1. strontium monogermanide on top of germanium (110): DFT-r2SCAN interfacial energy 0.480 J m-2
2. Ir on AlAs(110): DFT-r2SCAN interfacial energy 0.645 J m-2
3. tungsten on top of aluminum phosphide (001): DFT-r2SCAN interfacial energy 2.04 J m-2
4. iridium on top of zinc telluride (001): DFT-r2SCAN interfacial energy 1.23 J m-2
5. C$_{49}$-TiSi$_2$ on top of silicon (110): DFT-r2SCAN interfacial energy 1.40 J m-2
6. molybdenum on top of gallium arsenide (110): DFT-r2SCAN interfacial energy 1.29 J m-2
7. Be on In2AsP(001): DFT-r2SCAN interfacial energy 1.44 J m-2
8. PtGa$_2$ on top of Cd$_2$SeTe (110): DFT-r2SCAN interfacial energy 0.880 J m-2